First-principles data

CH₂OH* on hfac-precovered Ru(0001) (1.3 hfac/nm²), 1.59 nm² cell, hfac: hexafluoroacetylacetonate
functional: rev-vdW-DF2
shortest interfacial C–Ru bond, adsorbate C to surface Ru: 2.16 Å
shortest interfacial O–Ru bond, adsorbate O to surface Ru: 2.18 Å
maximum C–H bond distance in the adsorbate: 1.14 Å
length of the C–O bond in the adsorbed state: 1.46 Å
length of the O–H bond in the adsorbed state: 0.99 Å